At the r2SCAN meta-GGA level, interfacial Cr in the Mo(110)/Ti-TiN(111) coincidence interface (Ti-terminated TiN) (most stable site, solute coverage 1 atom per 0.98 nm², 14:13 coincidence cell, 0.8° rotation, TiN strained 0.2% and -2.7%) (remark: an idealized interface, with no sites tried inside the TiN) shows a shortest Cr-Mo distance from the solute of 2.66 Å, a shortest Cr-Ti distance from the solute of 2.73 Å, a shortest Cr-N distance from the solute of 3.62 Å, a Bader charge of the Cr solute of 0.04 e, a Hirshfeld magnetic moment of the Cr solute of 1.99 μB and a Voronoi volume of the Cr solute of 15.9 Å³.